At the DFT-HSE06 level, Co substituting for Zn (Co_Zn) in tetragonal AgZn₂Ga [P4/mmm, tetragonal] (site fraction 1/16) (remark: doubtful: the k-mesh, or the interpolation on it, may be too coarse) shows a density of states within about 0.4 eV of the Fermi level of 0.221 states/eV per atom.